DFT results

tetragonal Ni2AgAl3 [P4/mmm, No. 123] | MACE-MPA-0 (machine-learned potential) | atomic volume: 13.5 A^3/atom
monoclinic Rh2NiAl3 [P2/m, No. 10] | r2SCAN+rVV10 | atomic volume: 12.7 A^3/atom